First-principles data

PBEsol ΔSCF on r2SCAN+rVV10 geometries run on hydroxylated wurtzite ZnO(0001) surface with 5.6 OH per nm² in bridge sites, surface Zn atom (bonded to 3 O, and to Cl of the adsorbate; 1.4 Å below the adsorbate-free surface's top heavy atom) beside the adsorbed product of the step O-H* + AlCl3 → O-AlCl2* + HCl, θ = 0.92 nm⁻² (remark: its lab check passed, but had no case like this; the slab has an unscreened polarization field; the slab's own field lowers the top's lines by roughly 0.2 eV against the substrate's; the product may have lower forms) finished: Zn 2p3/2 BE shift from the substrate signal = 0.36 eV
rev-vdW-DF2//r2SCAN+rVV10 run on AsH3 on amorphous SiO2 with 4.1 OH/nm², molecularly adsorbed at 0.69 per nm² (remark: the same calculation in r2SCAN+rVV10 missed its lab check; one small patch, and a learned potential made the glass; the surface is metastable, as it has a lower form) finished: adsorption energy (negative if bound) = -0.40 eV